| Crystal | Space group | Functional | Result |
|---|---|---|---|
| Na2Bi2O2SSe | P4mm, #99 | HSE06+D3 | volume 18.7 Å³ per atom |
| Co4P4Se3S | R3, #146 | HSE06 hybrid DFT | calculated band gap 1.75 eV |